DFT results

WRh2Cu in #139 by BLYP → formation enthalpy -0.15 eV/atom
TlK4CuO2S in #123 by GGA-PBEsol → formation enthalpy -0.92 eV/atom
Rb2TlNO4 in Imm2 by r²SCAN → formation enthalpy -0.85 eV/atom
CoRh3Se8 in #166 by r2SCAN+rVV10 → formation enthalpy -0.36 eV/atom
HfW2MoSi4 in #6 by MACE-MPA-0 (machine-learned potential) → formation enthalpy -0.24 eV/atom
Sr2AgZn in #38 by GGA-PBEsol → formation enthalpy -0.23 eV/atom
K2SeO4 in #139 by DFT-LDA (remark: doubtful: it includes the strain energy of another functional's geometry) → formation enthalpy -1.31 eV/atom [measured: K2SeO4 (Pnma): formation enthalpy -1121.3 kJ/mol (298.15 K, reaction calorimetry)]
HfIrSn in F-43m by HSE → formation enthalpy -0.83 eV/atom
MnPtO3 in #148 by GGA-PBEsol → formation enthalpy -0.88 eV/atom
LiZr3 in Cmcm by r²SCAN → formation enthalpy 0.22 eV/atom
BaCaAu4Si4 in #65 by rMS-RPBEl → formation enthalpy -0.47 eV/atom
HfZrNbTe6 in #156 by DFT-LDA → formation enthalpy -0.70 eV/atom
L10 TaIr by PBEsol+SOC → formation enthalpy -0.59 eV/atom
Sr3CaZn2 in P4/mmm by SevenNet-0 (machine-learned potential) → formation enthalpy -0.13 eV/atom
InAl3P3Sb in #156 by DFT-LDA → formation enthalpy -0.34 eV/atom
LiNbS3 in #161 by MACE-MPA-0 (machine-learned potential) → formation enthalpy -0.88 eV/atom
Mg2Hg4Se5Te in #156 by r²SCAN → formation enthalpy -0.61 eV/atom
tetragonal LaVO4 in I41/amd by AM05 → formation enthalpy -3.09 eV/atom
Sr2IrAgC in #123 by HSE (remark: doubtful: it includes the strain energy of another functional's geometry) → formation enthalpy -0.23 eV/atom
Hf3ZrCN3 in #221 by r2SCAN+SOC → formation enthalpy -1.75 eV/atom
In7AlSb8 in #160 by GGA-PBEsol → formation enthalpy -0.07 eV/atom
In4BP3Sb2 in Cm by mBEEF (remark: doubtful: it includes the strain energy of another functional's geometry) → formation enthalpy -0.09 eV/atom
Ag2GaBS4 in I-4 by DFT-LDA → formation enthalpy -0.51 eV/atom
MgHgS2 in #59 by HSE (remark: doubtful: it includes the strain energy of another functional's geometry) → formation enthalpy -0.73 eV/atom